With DFT-PBEsol, we obtain for a triangular Cu_15 island on the (111) face of cubic Cu (#225) (enclosed by triangular-microfacet (B) steps, one atom high on bulk lattice sites, without reconstruction, 6×6 slab supercell) a workfunction of 4.51 eV.